First-principles data

| crystal | case | method | remark | result |
|---|---|---|---|---|
| F-43m SiGe containing 7.3×10²⁰ cm⁻³ of Tl_Si defects (3.12% of Si sites) | ordered-alloy model without spin-orbit coupling, periodic arrangement of neutral dopant atoms, undoped bulk r2SCAN cell dimensions | LAK on r²SCAN geometries | not checked against measurements | energy of the conduction valley at L relative to the band edge (undoped host) 0.451 eV; change on doping in the energy of the conduction valley at L relative to the band edge 0.008 eV |
| F-43m GaAs containing 6.9×10²⁰ cm⁻³ of Cd_Ga defects (3.12% of Ga sites) | periodic charge-neutral doping, pristine r2SCAN lattice constants, SOC not included | LAK on r²SCAN geometries | not checked against measurements | energy of the conduction valley at L relative to the band edge (undoped host) 0.269 eV; change on doping in the energy of the conduction valley at L relative to the band edge 0.021 eV |
| F-43m SiGe containing 2.2×10²⁰ cm⁻³ of Ga_Ge defects (0.926% of Ge sites) | ordered-alloy model without spin-orbit coupling, periodic arrangement of neutral dopant atoms, undoped bulk r2SCAN cell dimensions | r2SCAN | not checked against measurements | energy of the conduction valley at L relative to the band edge (undoped host) 0.421 eV; change on doping in the energy of the conduction valley at L relative to the band edge 0.002 eV |
| GaAs (F-43m) with Zn on 3.12% of the Ga sites (6.9×10²⁰ cm⁻³) | periodic array of neutral dopants, at the undoped r2SCAN lattice, no spin-orbit coupling | HSE06 on r²SCAN geometries | not checked against measurements | energy of the conduction valley at L relative to the band edge (undoped host) 0.411 eV; change on doping in the energy of the conduction valley at L relative to the band edge 0.002 eV |
| SiGe (F-43m) with P on 3.7% of the Ge sites (8.7×10²⁰ cm⁻³) | ordered alloy, periodic array of neutral dopants, at the undoped r2SCAN lattice, no spin-orbit coupling | HSE06 on r²SCAN geometries | not checked against measurements | energy of the conduction valley at L relative to the band edge (undoped host) 0.430 eV; change on doping in the energy of the conduction valley at L relative to the band edge -0.021 eV |
| F-43m phase of SiGe with B-for-Ge substitution at 6.25% of the Ge positions (doping level 1.5×10²¹ cm⁻³) | ordered-alloy model without spin-orbit coupling, periodic arrangement of neutral dopant atoms, undoped bulk r2SCAN cell dimensions | LAK on r²SCAN geometries | not checked against measurements | energy of the conduction valley at L relative to the band edge (undoped host) 0.450 eV; change on doping in the energy of the conduction valley at L relative to the band edge -0.021 eV |
| F-43m GaAs containing 3.4×10²⁰ cm⁻³ of Si_Ga defects (1.56% of Ga sites) | periodic charge-neutral doping, pristine r2SCAN lattice constants, SOC not included | r2SCAN | not checked against measurements | energy of the conduction valley at L relative to the band edge (undoped host) 0.410 eV; change on doping in the energy of the conduction valley at L relative to the band edge -0.002 eV |
| F-43m GaAs containing 3.4×10²⁰ cm⁻³ of Cd_Ga defects (1.56% of Ga sites) | periodic charge-neutral doping, pristine r2SCAN lattice constants, SOC not included | LAK on r²SCAN geometries | not checked against measurements | energy of the conduction valley at L relative to the band edge (undoped host) 0.271 eV; change on doping in the energy of the conduction valley at L relative to the band edge 0.004 eV |
| F-43m SiGe containing 3.7×10²⁰ cm⁻³ of N_Ge defects (1.56% of Ge sites) | neutral dopants periodically arranged in the ordered alloy, cell fixed to the undoped r2SCAN one, site point group 3m, spin-orbit interaction omitted | TASK on r²SCAN geometries | not checked against measurements | energy of the conduction valley at L relative to the band edge (undoped host) 0.541 eV |
| F-43m SiGe containing 7.3×10²⁰ cm⁻³ of Pb_Si defects (3.12% of Si sites) | ordered-alloy model without spin-orbit coupling, periodic arrangement of neutral dopant atoms, undoped bulk r2SCAN cell dimensions | HSE06 on r²SCAN geometries | not checked against measurements | energy of the conduction valley at L relative to the band edge (undoped host) 0.427 eV; change on doping in the energy of the conduction valley at L relative to the band edge 0.007 eV |
| F-43m SiGe containing 2.2×10²⁰ cm⁻³ of In_Si defects (0.926% of Si sites) | ordered-alloy model without spin-orbit coupling, periodic arrangement of neutral dopant atoms, undoped bulk r2SCAN cell dimensions | LAK on r²SCAN geometries | not checked against measurements | energy of the conduction valley at L relative to the band edge (undoped host) 0.450 eV; change on doping in the energy of the conduction valley at L relative to the band edge 0.002 eV |
| F-43m SiGe containing 2.2×10²⁰ cm⁻³ of N_Si defects (0.926% of Si sites) | ordered-alloy model without spin-orbit coupling, periodic arrangement of neutral dopant atoms, undoped bulk r2SCAN cell dimensions | TASK on r²SCAN geometries | not checked against measurements | energy of the conduction valley at L relative to the band edge (undoped host) 0.541 eV |